DFT results

Calculations on TbCr2Si2 [I4/mmm] with GGA-PBE yield a ΔHf of -0.48 eV/atom.

Calculations on quartz (SiO2) [P3_221, No. 154] with r²SCAN yield a ΔHf of -3.02 eV/atom. Experiment gives SiO2 (P3221) a formation enthalpy of -910.94 kJ/mol (alpha, 298 K).

With r²SCAN+rVV10, we obtain for Cs2RbP7 [Cm] a ΔHf of -0.49 eV/atom.

With r²SCAN, we obtain for As1 B2 Na1 O6 [P4_32_12, No. 96] a ΔHf of -2.03 eV/atom.

Calculations on As2 Au1 Fe1 Li2 [P-4m2, No. 115] with r²SCAN yield a ΔHf of -0.41 eV/atom.

Calculations on Cs6 Pd1 Pt2 [Cmcm, No. 63] with GGA-PBE yield a ΔHf of 0.04 eV/atom.

With r²SCAN, we obtain for Cr1 Sb2 Ti5 [I4/mcm, No. 140] a ΔHf of -0.38 eV/atom.

With GGA-PBE, we obtain for B1 Bi1 F2 O2 [P3_121, No. 152] a ΔHf of -2.13 eV/atom.